Computed values

| Compound | Symmetry | System | Method | Remark | Net spin moment of the cell [μB] | Largest spin moment on one atom [μB] |
|---|---|---|---|---|---|---|
| cubic AlSb | - | lead at the aluminum position, 1 in 27 | r2SCAN | doubtful | 0.250 | 0.020 |
| SrMg₂N₂ | P4mm | silicon at the nitrogen position (site 2 of 2), 1 in 16 | PBEsol | - | 0.998 | 0.163 |
| MgAl₂O₄ spinel | - | bismuth at the magnesium position, 1 in 8 | TASK | - | 0.996 | 0.400 |
| TiIn₇As₅Sb₃ | Cm | far pair | PBEsol | doubtful: the moment doesn't fit the electron count, so bands are partly filled on this k-mesh | 1.778 | 0.664 |